formula; space group; system; method; remark; result
TiSe; P-6m2; on the lattice of TiS; LDA; -; computed band gap 0.0 eV
Cu2IrTi; Pmm2; -; PBEsol; -; volume 13 Å³ per atom
AuIr3; R-3m; +2% equibiaxial strain in (0001); r2SCAN; without LO-TO splitting; top optical phonon 200 cm⁻¹
HfTa2W3; P-3m1; on the lattice of TiTa2W3; r2SCAN; -; "density of states within about 0.2 eV of the Fermi level 0.914 states/eV per atom; Drude plasma energy (mean over directions) 6.416 eV; Drude plasma energy (in the basal plane) 6.638 eV; Drude plasma energy (along c) 5.948 eV; resistivity times mean free path, ρλ (mean over directions) 7.158 10⁻¹⁶ Ω m²; resistivity times mean free path, ρλ (in the basal plane) 6.768 10⁻¹⁶ Ω m²"